Calculated properties

formula	space group	method	remark	result
Ba9As4S15	R3m	HSE06	-	calculated direct band gap 2.92 eV; calculated band-gap energy (incl. SOC) 2.74 eV
K2NiF4-type MgRb2F4	-	r²SCAN shifted to the HSE06 gap	-	direct absorption edge (α = 1 μm⁻¹) 8.76 eV; calculated offset of the absorption onset above the band gap 0.16 eV; direct absorption edge (α = 10 μm⁻¹) 9.47 eV; direct optical absorption coefficient α at λ = 589 nm 0.00 per μm; ideal solar conversion efficiency of a 0.5 micron thick PV cell without phonon-assisted absorption 0.0 %
AlGa2Ti4Ge5	I-4m2, No. 119	r2SCAN	-	wavelength at the reflectance minimum 420 nm; reflectivity at the dip wavelength 48 %
InZn5Ni6	Immm, No. 71	r2SCAN	-	bare conduction-electron plasma energy E_p 6.10 eV; unscreened plasma energy (minimum over polarisation directions) 5.14 eV; lowest volume plasmon energy E_p 13.42 eV; plasmonic quality factor −ε_1/ε_2 at 633 nm 0.69; percentage of solar radiation absorbed by an opaque slab 38 %; daylight transmission at 10 nm thickness 39 %
Y3Mg3PdCuAu	P-6	r2SCAN	-	shear modulus G 22.6 GPa; E-modulus 61.3 GPa; Poisson's ratio ν 0.36; ρ 5.96 g/cm³; incompressibility K 71.5 GPa; Ranganathan–Ostoja-Starzewski anisotropy index 1.8
Ni6NbZr	P-6m2, No. 187	r2SCAN	metallic, and in good metals electrons carry most of the heat	bulk/shear modulus ratio 2.44; longitudinal wave speed c_L 6.02 km s⁻¹; transverse acoustic velocity 3.10 km s⁻¹; average speed of sound 3.47 km s⁻¹; T_D 446 K; minimum lattice thermal conductivity κ_min 1.3 W/mK
SnZn2Rh4Ni	P4/mmm, No. 123	r2SCAN	-	magnetization 0.25 T; spin polarisation P(E_F) -28 %
Ru5Sc2B2As	P4/mbm, No. 127	r2SCAN	-	mean Bader basin volume V_Bader of Sc 9.7 Å3; mean Bader basin volume V_Bader of Ru 16.1 Å3; mean Bader basin volume V_Bader of B 7.8 Å3; mean Bader basin volume V_Bader of As 14.5 Å3